Computed values

At the hybrid DFT (HSE06) level, PbFe4O7 (P21/m, No. 11) shows an energy of formation of -1.6 eV/atom.
At the DFT (r2SCAN) level, Y2Pt3Si (P21, No. 4) shows an energy of formation of -1.3 eV/atom.
According to DFT (r2SCAN), the Nb3Mn3ZnSi2 (101) surface (Pnma, No. 62) has a surface energy of 2.4 J/m2.
According to r2SCAN+U, manganese(IV) oxide (MnO2) (Pa-3, No. 205) has a density of 5.61 g/cm³ and an energy above competing phases of 162 meV/atom. As measured, MnO2 (phase not stated) has a density of 4.83 g/cm³ (293 K).